Compound & System & Method & Remark & Infrared band strength per cell for out-of-plane polarisation [km/mol] \\
\hline
amorphous SiO2 with 4.1 OH/nm² & band of the C-H stretch of CH bonded to two C and Hf (5 modes per cell) at the reacting site before the step O-H* + (O)2Hf(C5H5)(NMe2)* → (O)3Hf(C5H5)* + HNMe2 (earlier: HfCp(NMe2)3 binds at O-H and loses NMe2 as HNMe2, then the grafted group loses NMe2 as HNMe2 to another O-H), lateral cell size 1.5 nm² & r2SCAN+rVV10 & not checked against measurements; one small patch, and a learned potential made the glass & 0.2 \\